First-principles data

HSE gives the (100) face of Nb₈Mn (I4/mmm) (film thickness 19.3 Å) a calculated energy band gap of 0.0 eV.
HSE gives the (001) face of aragonite calcium carbonate (Pnma) (film thickness 7.9 Å) a calculated energy band gap of 5.5 eV.
LDA gives the (110) face of ZrTiAg (I4mm) (film thickness 8.7 Å) a calculated energy band gap of 0.0 eV.
r²SCAN predicts that Zr₂ZnIn (Pmmm) has a calculated energy band gap of 0.0 eV.
LDA predicts that B₅P₂AsBiSb (P1) has a calculated energy band gap of 0.9 eV.
HSE predicts that the (100) face of ordered Ga₀.₈Al₀.₂P₀.₈As₀.₂ (I4̄m2) (film thickness 5.8 Å) has a calculated energy band gap of 0.9 eV.
GGA-PBEsol predicts that Ca3La4 (I4/mmm) has a calculated energy band gap of 0.0 eV.
HSE predicts that SrCuTaS₄ (P2₁/m) has a calculated energy band gap of 3.1 eV.